First-principles data

- CaAg6 in I4/mmm: r2SCAN line resistivity at 8 nm linewidth and 300 K (square cross-section, r2SCAN) 19.9 μΩ cm
- Rb2Au3 in Immm, #71: r2SCAN line resistivity at 8 nm linewidth and 300 K (square cross-section, r2SCAN) 21.4 μΩ cm
- Hg3InS4 in I-42m, #121: r2SCAN line resistivity at 8 nm linewidth and 300 K (square cross-section, r2SCAN) 100.2 μΩ cm
- Ca3N in P-3m1, #164: r2SCAN line resistivity at 8 nm linewidth and 300 K (square cross-section, r2SCAN) 16.1 μΩ cm, phonon-limited mass resistivity at room temperature 17.8 μΩ cm g/cm³
- ScNbB4 in Immm, #71: r2SCAN line resistivity at 8 nm linewidth and 300 K (square cross-section, r2SCAN) 31.3 μΩ cm
- Sb5Te4 in P-3m1, #164: r2SCAN line resistivity at 8 nm linewidth and 300 K (square cross-section, r2SCAN) 108.0 μΩ cm
- AcH2 in Fm-3m: r2SCAN line resistivity at 8 nm linewidth and 300 K (square cross-section, r2SCAN) 38.5 μΩ cm
- Hf3B2C2 in R-3m: r2SCAN line resistivity at 8 nm linewidth and 300 K (square cross-section, r2SCAN) 41.2 μΩ cm
- Sc7ZrO4 in P1, #1: r2SCAN line resistivity at 8 nm linewidth and 300 K (square cross-section, r2SCAN) 73.8 μΩ cm
- DyCu4Ag in F-43m, #216: r2SCAN line resistivity at 8 nm linewidth and 300 K (square cross-section, r2SCAN) 52.5 μΩ cm
- Ta4CN3 in P-6m2, #187: r2SCAN line resistivity at 8 nm linewidth and 300 K (square cross-section, r2SCAN) 29.8 μΩ cm
- VReB2 in Amm2, #38: r2SCAN line resistivity at 8 nm linewidth and 300 K (square cross-section, r2SCAN) 19.7 μΩ cm